Computed values

compound & system & method & eQV_zz/h (⁶⁷Zn) [MHz] & η$_{EFG}$ & net spin within the atom's Voronoi cell [electrons] & site-projected net spin of s character (PAW sphere) [electrons] & p-projected spin magnetization within the atom's PAW sphere [electrons] & d-projected spin magnetization within the atom's PAW sphere [electrons] \\
\hline
wurtzite zinc monoxide & Ag$_{\mathrm{Zn}}$-V$_{\mathrm{Zn}}$ complex, charge 0, spin 1/2, about Cs symmetry, nucleus: Zn with 4 O at 1.94 to 2.01 Å, 2.01 Å from the atom with the most spin, mean of 2 alike & HSE06 hybrid DFT & 18.9 & 0.46 & 0.003 & -0.004 & -0.007 & 0.014 \\